Within r2SCAN+rVV10, one Al atom on free-standing pristine monolayer 1H-WS2 (remark: this method missed its lab check) is found to have an adsorption energy at the most stable site, relative to the isolated atom (positive = bound) of 1.08 eV, a penetration transition-state energy vs. free atom of 3.12 eV, a formation energy at the most stable site, referenced to bulk Al of 2.65 eV and an energy at the through-sheet saddle point with respect to bulk aluminum of 6.85 eV.
Within rev-vdW-DF2 on r2SCAN+rVV10 geometries, a single Au adatom on free-standing graphene with a divacancy whose reconstruction gives three five-membered and three seven-membered rings (remark: the same calculation in r2SCAN+rVV10 missed its lab check) is found to have an adsorption energy at the most stable site, relative to the isolated atom (positive = bound) of 1.25 eV, a penetration transition-state energy vs. free atom of 3.59 eV, an energy relative to an adatom on the pristine sheet at its deepest site of -0.87 eV and an energy relative to an adatom on the pristine sheet at the transition state for passing through of 3.96 eV.
single Pt atom on suspended single-layer GaS with one V_S in the top face was studied in HSE06+rVV10 on r2SCAN+rVV10 geometries (remark: the same calculation in r2SCAN+rVV10 missed its lab check), where its adsorption energy at the most stable site, relative to the isolated atom (positive = bound) equals 7.21 eV and its energy relative to an adatom on the pristine sheet at its deepest site equals -3.85 eV.
A pair of hydrogen and oxygen interstitials in Cu (Fm-3m) (periodic simulation cell of 108 sites) was studied in DFT-r2SCAN (remark: not checked against measurements), where its E_b of the most stable configuration found (E_b > 0 for attraction) equals 0.043 eV.
Within PBEsol on rescaled r2SCAN geometries, the Cu-Ti pair (Cu on Al's site and Ti on Al's site) in Al (Fm-3m) (108-site supercell, 2.91 Å apart, on lattice sites 2.82 Å apart, sharing 4 host neighbours) (remark: the same calculation in r2SCAN missed its lab check on indium's pairs in Cu and Ag; takes r2SCAN's k-mesh correction, which is too large for this functional; may not be converged with the k-mesh) is found to have a binding energy (positive for attraction) of -0.014 eV.
Within RPBE on r2SCAN+rVV10 geometries, one Sr atom on a substrate-free 1T-SnS₂ single layer with an isolated S vacancy in the upper atomic plane of S (remark: the same calculation in r2SCAN+rVV10 missed its lab check) is found to have an adsorption energy at the most stable site, relative to the isolated atom (positive = bound) of 4.26 eV and an energy relative to an adatom on the pristine sheet at its deepest site of -1.15 eV.
Within RPBE-D3(0) on r2SCAN+rVV10 geometries, one B atom on free-standing monolayer h-BN with a divacancy (remark: barely checked against measurements) is found to have an E_b (most stable site, vs. free atom, positive when bound) of 9.50 eV and an energy relative to an adatom on the pristine sheet (at its deepest site) of -8.93 eV.
Within HSE06+rVV10 on r2SCAN+rVV10 geometries, one W atom on free-standing graphene with a trivacancy (remark: the same calculation in r2SCAN+rVV10 missed its lab check) is found to have an adsorption energy at the most stable site, relative to the isolated atom (positive = bound) of 9.96 eV and an energy relative to an adatom on the pristine sheet at its deepest site of -9.41 eV.
Within r2SCAN+rVV10, lone vanadium atom on a free-standing one-layer 1T-SnS₂ membrane with one missing S atom in the top face (remark: this method missed its lab check) is found to have an adsorption energy at the most stable site, relative to the isolated atom (positive = bound) of 6.44 eV, a penetration transition-state energy vs. free atom of -3.73 eV, a formation energy at the most stable site, referenced to bulk V of -1.53 eV, an energy at the through-sheet saddle point with respect to bulk vanadium of 1.19 eV, an energy relative to an adatom on the pristine sheet at its deepest site of -1.93 eV and an energy relative to an adatom on the pristine sheet at the transition state for passing through of 0.78 eV.
Within r2SCAN+rVV10, one Li atom on free-standing monolayer 1H-MoTe2 with one Mo vacancy (remark: this method missed its lab check) is found to have an adsorption energy at the most stable site, relative to the isolated atom (positive = bound) of 3.21 eV, a penetration transition-state energy vs. free atom of -2.00 eV, a formation energy at the most stable site, referenced to bulk Li of -1.59 eV, an energy at the through-sheet saddle point with respect to bulk lithium of -0.38 eV, an energy relative to an adatom on the pristine sheet at its deepest site of -1.72 eV and an energy relative to an adatom on the pristine sheet at the transition state for passing through of -0.51 eV.
Within RPBE on r2SCAN+rVV10 geometries, single Cu atom on unsupported graphene with a six-carbon hole (one ring) functionalized with F, one per rim atom on all 6 rim atoms (remark: the same calculation in r2SCAN+rVV10 missed its lab check; a lower state that displaces an atom of the sheet isn't counted) is found to have an adsorption energy at the most stable site, relative to the isolated atom (positive = bound) of -0.08 eV and an energy relative to an adatom on the pristine sheet at its deepest site of -0.03 eV.
Within rev-vdW-DF2 on r2SCAN+rVV10 geometries, one Mg atom on free-standing graphene with a Stone-Wales defect (remark: the same calculation in r2SCAN+rVV10 missed its lab check) is found to have an adsorption energy at the most stable site, relative to the isolated atom (positive = bound) of -0.14 eV, a penetration transition-state energy vs. free atom of 5.15 eV, an energy relative to an adatom on the pristine sheet at its deepest site of 0.29 eV and an energy relative to an adatom on the pristine sheet at the transition state for passing through of 5.31 eV.
single Ru atom on freestanding pristine monolayer 1H-MoSe₂ was studied in HSE06+rVV10 on r2SCAN+rVV10 geometries (remark: the same calculation in r2SCAN+rVV10 missed its lab check; a lower state that displaces an atom of the sheet isn't counted), where its adsorption energy at the most stable site, relative to the isolated atom (positive = bound) equals 2.18 eV.
Within DFT-r2SCAN, the Mo_Al-O_i pair in CuAl₂ (I4/mcm) (θ phase structure, 96-site supercell, 3.88 Å apart, sharing no host neighbours, O beside 4 Al) (remark: not checked against measurements; the interaction reaches far, so further shells and periodic images may matter) is found to have a binding energy (positive for attraction) of -0.101 eV.
Within r2SCAN+rVV10, single titanium adatom on suspended monolayer TiS₂ (1T polytype) without defects (remark: this method missed its lab check) is found to have an adsorption energy at the most stable site, relative to the isolated atom (positive = bound) of 5.45 eV, a penetration transition-state energy vs. free atom of -3.54 eV, a formation energy at the most stable site, referenced to bulk Ti of -0.57 eV and an energy at the through-sheet saddle point with respect to bulk titanium of 1.33 eV.
one Hf atom on free-standing monolayer InSe with one Se vacancy in the upper face was studied in RPBE on r2SCAN+rVV10 geometries (remark: the same calculation in r2SCAN+rVV10 missed its lab check; the atom pulls one of the sheet's from its place; a lower state that displaces an atom of the sheet isn't counted), where its adsorption energy at the most stable site, relative to the isolated atom (positive = bound) equals 4.72 eV and its energy relative to an adatom on the pristine sheet at its deepest site equals -0.48 eV.
Within HSE06-D3(BJ) on r2SCAN+rVV10 geometries, one P atom on free-standing monolayer h-BN with a divacancy (remark: barely checked against measurements) is found to have an E_b (most stable site, vs. free atom, positive when bound) of 7.66 eV and an energy relative to an adatom on the pristine sheet (at its deepest site) of -7.49 eV.
Within HSE06+rVV10 on r2SCAN+rVV10 geometries, single Sc atom on free-standing graphene with a C monovacancy whose 3 edge atoms are substituted by N (remark: the same calculation in r2SCAN+rVV10 missed its lab check; an electronic state is unsure) is found to have an adsorption energy at the most stable site, relative to the isolated atom (positive = bound) of 5.97 eV and an energy relative to an adatom on the pristine sheet at its deepest site of -4.77 eV.
single K adatom on a free-standing pristine InSe monolayer was studied in r2SCAN+rVV10 (remark: this method missed its lab check; may not be converged), where its adsorption energy at the most stable site, relative to the isolated atom (positive = bound) equals 1.67 eV, its penetration transition-state energy vs. free atom equals 0.98 eV, its formation energy at the most stable site, referenced to bulk K equals -0.75 eV and its energy at the through-sheet saddle point with respect to bulk potassium equals 1.90 eV.
single Au atom on suspended pristine single-layer 1H-MoS₂, 2% biaxial tension applied was studied in r2SCAN+rVV10 (remark: this method missed its lab check), where its adsorption energy at the most stable site, relative to the isolated atom (positive = bound) equals 1.05 eV, its penetration transition-state energy vs. free atom equals 3.46 eV, its formation energy at the most stable site, referenced to bulk Au equals 2.76 eV and its energy at the through-sheet saddle point with respect to bulk gold equals 7.27 eV.
single Cr atom on suspended single-layer GaS with one V_S in the top face was studied in HSE06+rVV10 on r2SCAN+rVV10 geometries (remark: the same calculation in r2SCAN+rVV10 missed its lab check), where its adsorption energy at the most stable site, relative to the isolated atom (positive = bound) equals 2.30 eV, its penetration transition-state energy vs. free atom equals 0.67 eV, its energy relative to an adatom on the pristine sheet at its deepest site equals -1.62 eV and its energy relative to an adatom on the pristine sheet at the transition state for passing through equals 1.36 eV.
Within RPBE on r2SCAN+rVV10 geometries, one Ti atom on free-standing monolayer h-BN with a single B vacancy whose 3 rim atoms are replaced by O (remark: the same calculation in r2SCAN+rVV10 missed its lab check) is found to have an adsorption energy at the most stable site, relative to the isolated atom (positive = bound) of 1.19 eV, a penetration transition-state energy vs. free atom of 1.01 eV, an energy relative to an adatom on the pristine sheet at its deepest site of -0.82 eV and an energy relative to an adatom on the pristine sheet at the transition state for passing through of 1.38 eV.
Within RPBE on r2SCAN+rVV10 geometries, single Ag atom on suspended pristine single-layer 1H-MoS₂, 4% biaxial tension applied (remark: the same calculation in r2SCAN+rVV10 missed its lab check) is found to have an adsorption energy at the most stable site, relative to the isolated atom (positive = bound) of 0.09 eV and a penetration transition-state energy vs. free atom of 3.80 eV.
Within r2SCAN+rVV10, Ir on free-standing graphene with an O_4 divacancy (O substituting rim carbons) (remark: this method missed its lab check; a lower state that displaces an atom of the sheet isn't counted) is found to have an adsorption energy at the most stable site, relative to the isolated atom (positive = bound) of 2.78 eV, a formation energy at the most stable site, referenced to bulk Ir of 4.81 eV and an energy relative to an adatom on the pristine sheet at its deepest site of -1.59 eV.
Within rev-vdW-DF2, one Sb atom on free-standing monolayer 1H-TaS2 with one S vacancy in the upper face (remark: the same calculation in r2SCAN+rVV10 missed its lab check) is found to have an adsorption energy at the most stable site, relative to the isolated atom (positive = bound) of 2.88 eV, a penetration transition-state energy vs. free atom of 1.10 eV, a formation energy at the most stable site, referenced to bulk Sb of 0.04 eV, an energy at the through-sheet saddle point with respect to bulk antimony of 4.03 eV, an energy relative to an adatom on the pristine sheet at its deepest site of -0.42 eV and an energy relative to an adatom on the pristine sheet at the transition state for passing through of 3.56 eV.
one hafnium atom on an unsupported 1H-phase MoSe₂ monolayer with one selenium vacancy on the upper side was studied in r2SCAN+rVV10 (remark: this method missed its lab check), where its adsorption energy at the most stable site, relative to the isolated atom (positive = bound) equals 6.90 eV, its formation energy at the most stable site, referenced to bulk Hf equals -0.22 eV and its energy relative to an adatom on the pristine sheet at its deepest site equals -4.59 eV.
single Na atom on freestanding pristine monolayer 1H-WS₂ was studied in r2SCAN+rVV10 (remark: this method missed its lab check), where its adsorption energy at the most stable site, relative to the isolated atom (positive = bound) equals 1.05 eV, its penetration transition-state energy vs. free atom equals 7.82 eV, its formation energy at the most stable site, referenced to bulk Na equals 0.09 eV and its energy at the through-sheet saddle point with respect to bulk sodium equals 8.96 eV.
Within HSE06+rVV10 on r2SCAN+rVV10 geometries, one Bi adatom on free-standing monolayer h-BN with a four-atom hole (one N and its three neighbours) whose 6 rim atoms are replaced by O (remark: the same calculation in r2SCAN+rVV10 missed its lab check) is found to have an adsorption energy at the most stable site, relative to the isolated atom (positive = bound) of 0.23 eV, a penetration transition-state energy vs. free atom of 2.22 eV, an energy relative to an adatom on the pristine sheet at its deepest site of -0.04 eV and an energy relative to an adatom on the pristine sheet at the transition state for passing through of 2.40 eV.
Within r2SCAN+rVV10 on rev-vdW-DF2 geometries, one Li atom on free-standing monolayer 1H-TaS2 with one Ta vacancy (remark: this method missed its lab check; noisy, as this method makes the sheet falsely magnetic) is found to have an adsorption energy at the most stable site, relative to the isolated atom (positive = bound) of 4.19 eV, a penetration transition-state energy vs. free atom of -3.62 eV, an energy relative to an adatom on the pristine sheet at its deepest site of -0.67 eV and an energy relative to an adatom on the pristine sheet at the transition state for passing through of -0.10 eV.
Within HSE06+rVV10 on r2SCAN+rVV10 geometries, one In atom on free-standing monolayer 1T-TiS2 with two S vacancies, one in each face and as close as they can be (remark: the same calculation in r2SCAN+rVV10 missed its lab check; includes a lasting relaxation of the sheet; the empty opening is metastable; a site away from the opening is lower) is found to have an adsorption energy at the most stable site, relative to the isolated atom (positive = bound) of 3.09 eV and an energy relative to an adatom on the pristine sheet at its deepest site of -0.30 eV.
The Al_Mo-C_i pair in Mo (Im-3m) (separated by 2.22 Å, 4 host atoms adjacent to both, 5 Mo around C, 108-site supercell) was studied in PBEsol on rescaled r2SCAN geometries (remark: not checked against measurements; the interaction reaches far, so further shells and periodic images may matter), where its binding energy (positive for attraction) equals -0.309 eV.
Within rev-vdW-DF2 on r2SCAN+rVV10 geometries, one Mo atom on free-standing graphene with a divacancy whose 4 rim atoms are replaced by N (remark: the same calculation in r2SCAN+rVV10 missed its lab check) is found to have an adsorption energy at the most stable site, relative to the isolated atom (positive = bound) of 6.54 eV, a penetration transition-state energy vs. free atom of -6.05 eV, an energy relative to an adatom on the pristine sheet at its deepest site of -6.18 eV and an energy relative to an adatom on the pristine sheet at the transition state for passing through of -5.69 eV.